Simulation summary

When IrVO4 in Cmmm is calculated with LDA, the DOS near EF (about ±0.2 eV) is 0.506 states/eV per atom.

When the (110) surface of ThS in Fm-3m (6.0 Å film) is calculated with PBEsol (remark: doubtful), the DOS near EF (about ±0.2 eV) is 1.042 states/eV per atom.

We ran r²SCAN+SOC on a sheet of CuSnO2 in P4mm (2 layers) (remark: doubtful) and found that its DOS near EF (about ±0.2 eV) is 0.246 states/eV per atom.

We ran PBEsol on SnHgTi2 in Pmmm and found that its DOS near EF (about ±0.2 eV) is 0.780 states/eV per atom and its average electron speed at the Fermi level is 3.146 10⁵ m/s.

We ran PBE on a (11-20)-oriented MoTiNH surface in R3m (5.9 Å film) and found that its DOS near EF (about ±0.2 eV) is 0.709 states/eV per atom.

We ran LDA (VWN) on a (100)-oriented FeB-type titanium monosilicide surface (9.8 Å film) and found that its DOS near EF (about ±0.2 eV) is 0.603 states/eV per atom.

When a (110)-oriented zincblende iron mononitride surface (8.9 Å film) is calculated with LDA (remark: doubtful), the DOS near EF (about ±0.2 eV) is 0.626 states/eV per atom.

When a (311) film of Al (about 11 Å thick) is calculated with MS2, the DOS near EF (about ±0.2 eV) is 0.413 states/eV per atom.

We ran r²SCAN on Al5Co2 in C2/m and found that its DOS near EF (about ±0.2 eV) is 0.378 states/eV per atom.

We ran vdW-DF-C09 on the (10-11) surface of BaTl2 in P63/mmc (8.0 Å film) and found that its DOS near EF (about ±0.2 eV) is 0.822 states/eV per atom.

We ran PBE on the (100) surface of Ti2SiGe in C2/m (8.9 Å film) and found that its DOS near EF (about ±0.2 eV) is 0.725 states/eV per atom.

We ran PBE on a (110)-oriented InCuBaH6 surface in F-43m (10.8 Å film) and found that its DOS near EF (about ±0.2 eV) is 0.170 states/eV per atom.

We ran PBE on a (11-20)-oriented ordered Hf0.5Zr0.5 surface in P-6m2 (9.5 Å film) (remark: doubtful) and found that its DOS near EF (about ±0.2 eV) is 0.852 states/eV per atom.

When the (010) surface of Hf2CN in C2/m (8.1 Å film) is calculated with r²SCAN (remark: doubtful), the DOS near EF (about ±0.2 eV) is 0.317 states/eV per atom.

When a (110)-oriented Al2CuAg surface in Pmmm (10.2 Å film) is calculated with PW91, the DOS near EF (about ±0.2 eV) is 0.371 states/eV per atom.

When a (100)-oriented Hf3Ge2 surface in P4/mbm (10.6 Å film) is calculated with rev-vdW-DF2, the DOS near EF (about ±0.2 eV) is 0.876 states/eV per atom.

When Rh in Fm-3m is calculated with r²SCAN+rVV10, the DOS near EF (about ±0.2 eV) is 1.204 states/eV per atom and the average electron speed at the Fermi level is 6.520 10⁵ m/s.

We ran LDA on Pb3Si2C in I-4m2 and found that its DOS near EF (about ±0.2 eV) is 0.228 states/eV per atom.

We ran PBEsol on the (11-20) surface of NbAl in P-6m2 (10.3 Å film) (remark: doubtful) and found that its DOS near EF (about ±0.2 eV) is 0.795 states/eV per atom.

When a (100) film of RuB2 (ruthenium diboride) (about 7 Å thick) is calculated with LDA, the DOS near EF (about ±0.2 eV) is 0.296 states/eV per atom.

When TiSeTe in P3m1 is calculated with LDA, the DOS near EF (about ±0.2 eV) is 0.431 states/eV per atom and the average electron speed at the Fermi level is 3.821 10⁵ m/s.

When a (001) film of CrB (chromium monoboride) (about 9 Å thick, with Nb for the outermost Cr) is calculated with optB86b-vdW, the DOS near EF (about ±0.2 eV) is 0.737 states/eV per atom.

When a (010)-oriented ordered PtS0.5SeTe0.5 surface in Cm (7.6 Å film) is calculated with PBEsol, the DOS near EF (about ±0.2 eV) is 0.570 states/eV per atom.

When the (001) surface plane of Cu (copper) in Fm-3m (3.6 Å film) is calculated with revPBE, the DOS near EF (about ±0.2 eV) is 0.338 states/eV per atom.